crystal, functional, remark, free energy of adsorption with harmonic vibrational contributions at 200 °C and 10 Pa [eV], free energy of adsorption with harmonic vibrational contributions at 300 °C and 10 Pa [eV], free energy of adsorption with harmonic vibrational contributions at 400 °C and 10 Pa [eV]
SiH₄ adsorbed on the Ru(101̄1) surface, RPBE//rev-vdW-DF2, "the same calculation in rev-vdW-DF2 missed its lab check on binding energies; some starts fell apart, so it may be short-lived", -0.63, -0.42, -0.21